- OH-terminated amorphous HfO2 (6.7 OH nm⁻²), O atom (bonded to C, and to Hf of the surface; accepting an H bond from O) of intact adsorbed hexafluoroacetylacetone (enol), 0.84 nm⁻² coverage: r2SCAN+rVV10 (remark: one small patch, and a learned potential made the glass; at best metastable, as a reacted form is lower; a bond of the surface opens) O–C bond length 1.31 angstrom, O(adsorbate)-Hf(surface) bond distance 2.17 angstrom, H-bond distance as acceptor, measured to the H on the donor O 1.78 angstrom, height h above the top non-H atom of the adsorbate-free slab -1.1 angstrom
- bare Ru(0001) surface, O atom (in CO; bonded to C; one of 2 alike) of reacted Cr(CO)6 (split into C4CrO4 (on Ru) and 2 × CO (on Ru)), 0.99 nm⁻² coverage: r2SCAN+rVV10 (remark: other products may be lower) O–C bond length 1.19 angstrom, height h above the top non-H atom of the adsorbate-free slab 2.5 angstrom
- beta-Si3N4, (C_Si + O_i) complex, C1-symmetric defect with net charge -2: PBEsol at r2SCAN's lattice (remark: further local modes may be missing) O–C bond length at the defect 1.230 angstrom
- dehydrated a-SiO2 (strained, exposed Si sites, 1.4 free OH nm⁻²), O atom (bonded to C, and to Si of the surface) of intact adsorbed acetylacetone (enol), 0.69 nm⁻² coverage: r2SCAN+rVV10 (remark: one small patch, and a learned potential made the glass; the surface is metastable, as it has a lower form; at best metastable, as a reacted form is lower) O–C bond length 1.30 angstrom, O(adsorbate)-Si(surface) bond distance 1.72 angstrom, height h above the top non-H atom of the adsorbate-free slab 0.0 angstrom
- bare Mo(110), O atom (bonded to C, and to 3 Mo of the surface) of intact adsorbed acetic acid, coverage 0.89 per nm²: r2SCAN+rVV10 O–C bond length 1.45 angstrom, length of the shortest bond from oxygen to surface molybdenum 2.13 angstrom, d_max(O–Mo_surf) 2.33 angstrom, height h above the top non-H atom of the adsorbate-free slab 1.4 angstrom